Pt3Cu2 (space group P-3m1), Zn substitutional on Cu, 1 of 14 replaced
functional: r2SCAN meta-GGA
unit-cell edge length a: 2.717 angstrom
c lattice constant: 10.97 angstrom
average bond length at the dopant site (12 nearest neighbors): 2.691 angstrom
relative change in mean atomic volume: 0.279 %

Zr3NbC2N2 (space group R-3m), neutral vacancy on the Zr sublattice (next to 3 C and 3 N), 32-atom supercell
functional: r2SCAN+SOC
electronic density of states near the Fermi level (within about 0.4 eV): 0.266 states/eV per atom

HfNi6Ge6 (space group P6/mmm)
functional: HSE06 hybrid DFT
calculated band gap: 0.00 eV

Ca3InGa (space group Cmcm)
functional: r2SCAN+D4
electronic density of states near the Fermi level (within about 0.2 eV): 0.462 states/eV per atom

Y2VIr3 (space group R-3m), neutral Ir-on-vanadium antisite, 24-atom supercell
functional: r2SCAN-L
electronic density of states near the Fermi level (within about 0.4 eV): 0.666 states/eV per atom

Au5Sn (space group R32), Y substituting for Au (next to 10 Au and 2 Sn), 1 in 20
functional: DFT (PBEsol)
remark: doubtful
ΔE_sub: -2.18 eV

Mg2Ir5ZnB2 (space group P4/mbm)
functional: r2SCAN+SOC
remark: doubtful
electronic density of states near the Fermi level (within about 0.4 eV): 0.388 states/eV per atom

BaV2CoO8 (space group P-3), (10-10) surface, 13.4 Å film
functional: DFT-LDA
electronic density of states near the Fermi level (within about 0.2 eV): 0.460 states/eV per atom
spin polarisation in the vicinity of the Fermi level: -97.23 %
maximum site-projected spin moment: 0.717 μB

MgTi2Ir2 (space group P4/mbm), (100) facet, 11.1 Å slab
functional: BEEF-vdW
electronic density of states near the Fermi level (within about 0.2 eV): 0.880 states/eV per atom

RbKAuBi (space group Ama2), Te substitutional on Bi, 1 of 8 replaced
functional: mBEEF
remark: doubtful
total spin moment per cell: 0.499 μB
maximum site-projected spin moment: 0.042 μB

VIr2 (space group I4_1/amd), (101) facet, 7.4 Å slab
functional: vdW-DF2
magnetic moment per atom: 0.00 μ_B/atom

ScSbTe (space group Pnma), (010) facet, 6.1 Å slab
functional: DFT (PBEsol)
calculated band gap: 0.00 eV

La2BiO2 (space group I4/mmm), Nb substituting for La, 10% Nb
functional: DFT (PBEsol)
electronic density of states near the Fermi level (within about 0.4 eV): 0.298 states/eV per atom

Y6Zn5Al (space group Cmmm)
functional: DFT (PBEsol)
remark: without LO-TO splitting
maximum zone-center phonon frequency (no LO-TO splitting): 250 cm⁻¹

Ti5In (space group Amm2), (010) facet, 5.9 Å slab
functional: DFT (PBEsol)
remark: doubtful: the cells may differ in a second way, such as a distortion that only some of them made, so their differences needn't come from the stated change
electronic density of states near the Fermi level (within about 0.2 eV): 1.545 states/eV per atom

AlB2-type chromium diboride (space group P6/mmm), Sc substitutional on Cr, 1 of 8 replaced
functional: HISS
electronic density of states near the Fermi level (within about 0.4 eV): 0.161 states/eV per atom
spin polarisation in the vicinity of the Fermi level: 3.50 %
total spin moment per cell: 16.06 μB
maximum site-projected spin moment: 2.591 μB